Simulation summary

Calculations on (Na, Nb) co-substituted perovskite BaTiO₃ (4 Na on Ba sites and 4 Nb on Ti sites per 8 formula units) (one quasi-random cell, stress-free) with DFT (PBEsol) (remark: not checked against measurements) yield a total energy minus the combined energy of 0.5 BaTiO₃ and 0.5 NaNbO₃, each in the perovskite structure of 88.8 meV per formula unit.